First-principles data

r2SCAN+rVV10 predicts that a free-standing (011) film of 8 cation layers cut from polar orthorhombic (Pca21) Hf0.5Zr0.5O2 (polar axis c, Hf and Zr in alternate planes, at -3% biaxial strain, with 1 × (OH⁻ added on the positive face and H⁺ added on the negative face) per 35 Å² cell) (remark: not checked against measurements; it may have no barrier to the lower form; only metastable) has a (d_4,5 − d_bulk)/d_bulk for cation planes numbered from the +P face of 3.1 %, a (d_5,6 − d_bulk)/d_bulk for cation planes numbered from the +P face of -0.7 % and a (d_6,7 − d_bulk)/d_bulk for cation planes numbered from the +P face of 14.5 %.